First-principles data

crystal & space group & functional & result \\
\hline
C16H10O2S & P-1 & r2SCAN + SOC & valence-band spin splitting 0.00 meV; k-linear spin-splitting coefficient of the valence band 0.00 eV Å; conduction-band spin splitting Δc 0.00 meV; spin-splitting coefficient α for conduction electrons 0.00 eV Å \\
Rb3K2NaBr6 & C2/m & r2SCAN + SOC & valence-band spin splitting 0.00 meV; k-linear spin-splitting coefficient of the valence band 0.00 eV Å; conduction-band spin splitting Δc 0.00 meV; spin-splitting coefficient α for conduction electrons 0.00 eV Å \\
Cs2AgBr7 & I4/mmm, #139 & r2SCAN + SOC & valence-band spin splitting 0.00 meV; k-linear spin-splitting coefficient of the valence band 0.00 eV Å; conduction-band spin splitting Δc 0.00 meV; spin-splitting coefficient α for conduction electrons 0.00 eV Å \\
Cs2RbSrBr5 & Immm, #71 & r2SCAN + SOC & valence-band spin splitting 0.00 meV; k-linear spin-splitting coefficient of the valence band 0.00 eV Å; conduction-band spin splitting Δc 0.00 meV; spin-splitting coefficient α for conduction electrons 0.00 eV Å \\
BaCa2MoO6 & R-3 & r2SCAN + SOC & valence-band spin splitting 0.00 meV; k-linear spin-splitting coefficient of the valence band 0.00 eV Å; conduction-band spin splitting Δc 0.00 meV; spin-splitting coefficient α for conduction electrons 0.00 eV Å \\
Cs3NaGe4 & Cmcm, #63 & r2SCAN + SOC & valence-band spin splitting 0.00 meV; k-linear spin-splitting coefficient of the valence band 0.00 eV Å; conduction-band spin splitting Δc 0.00 meV; spin-splitting coefficient α for conduction electrons 0.00 eV Å \\
Sn2GeSe3 & P3m1, #156 & r2SCAN + SOC & valence-band spin splitting 110 meV; conduction-band spin splitting Δc 120 meV \\
calcium hexaaluminate & P6_3mc, #186 & r2SCAN + SOC & valence-band spin splitting 0.00 meV; conduction-band spin splitting Δc 0.00 meV \\
Rb2POF5 & I4mm, #107 & r2SCAN + SOC & valence-band spin splitting 0.00 meV; conduction-band spin splitting Δc 0.00 meV \\
Sb2Se2BrCl & P3m1, #156 & r2SCAN + SOC & valence-band spin splitting 82 meV; conduction-band spin splitting Δc 39 meV; spin-splitting coefficient α for conduction electrons 0.79 eV Å \\
C14H10Li2O6 & P2_1/c, #14 & r2SCAN + SOC & valence-band spin splitting 0.00 meV; k-linear spin-splitting coefficient of the valence band 0.00 eV Å; conduction-band spin splitting Δc 0.00 meV; spin-splitting coefficient α for conduction electrons 0.00 eV Å \\
C14H8F16I2N2 & P-1, #2 & r2SCAN + SOC & valence-band spin splitting 0.00 meV; k-linear spin-splitting coefficient of the valence band 0.00 eV Å; conduction-band spin splitting Δc 0.00 meV; spin-splitting coefficient α for conduction electrons 0.00 eV Å \\
Cs2BaP4O12 & I-4 & r2SCAN + SOC & valence-band spin splitting 12 meV; conduction-band spin splitting Δc 0.00 meV \\
lanthanum gallogermanate & P321, #150 & r2SCAN + SOC & valence-band spin splitting 7 meV; k-linear spin-splitting coefficient of the valence band 0.07 eV Å; conduction-band spin splitting Δc 0.00 meV \\
C12H8Cu2N4S3 & P2/c & r2SCAN + SOC & valence-band spin splitting 0.00 meV; k-linear spin-splitting coefficient of the valence band 0.00 eV Å; conduction-band spin splitting Δc 0.00 meV; spin-splitting coefficient α for conduction electrons 0.00 eV Å \\
Al2GeO4(OH)2 & C2/c & r2SCAN + SOC & valence-band spin splitting 0.00 meV; k-linear spin-splitting coefficient of the valence band 0.00 eV Å; conduction-band spin splitting Δc 0.00 meV; spin-splitting coefficient α for conduction electrons 0.00 eV Å \\